DFT results

crystal, symmetry, case, functional, remark, result
monoclinic TaNi₃, -, -, MACE-MPA-0 (machine-learned potential), -, ΔH_f -0.4 eV atom⁻¹
BaCoSeSO8, Cm, spins 120° spiral, DFT-PBEsol, -, net spin moment 0.0 μB/atom
TiHf₂VO₈, C222, -, DFT-r2SCAN, doubtful, DOS near E_F (about ±0.4 eV) 0.121 states/eV per atom
Mg₄NiRhCo₂Sb₄, I222, -, DFT-PBEsol, -, net spin moment 0.1 μB/atom
Ga₃BNAs₃, Cm, -, DFT-r2SCAN, -, DOS near E_F (about ±0.2 eV) 0.056 states/eV per atom
Al₂Ga₃P₄As, R3m, -, DFT-PBEsol, -, ΔH_f -0.4 eV atom⁻¹
Mo₂S₂SeTe, -, "two-dimensional (2D) nanosheet, +1.6% in-plane biaxial strain", HSE12s, doubtful, ionization potential (IP) 6.1 eV
PtSbS, P2₁3, pressure: 2 GPa, MS-PBEl, -, DOS near E_F (about ±0.4 eV) 0.408 states/eV per atom
MgYRh₂Ga₂, P3̄m1, -, DFT-PBEsol, -, DOS near E_F (about ±0.2 eV) 0.330 states/eV per atom; isotropic shear modulus μ (Hill approximation) 54.77 GPa; aggregate Young's modulus Y (VRH) 140.8 GPa; elastic stiffness constant C11 222.9 GPa; elastic stiffness constant C12 89.42 GPa; elastic stiffness constant C13 66.76 GPa
GaAlSe₂, P6̄m2, "biaxial ε_∥ = -1%, (0001) plane", rev-vdW-DF2, -, volume per atom 25 Å^3/atom
ZnCd₄S₄Se, P1, "-1.5% strain along the [010] axis, no transverse cell relaxation", DFT-HSE06, -, computed E_g 2.1 eV
Ir₂RhCu₂₁, P2/m, -, PET-OMat-S (machine-learned potential), -, volume per atom 12 Å^3/atom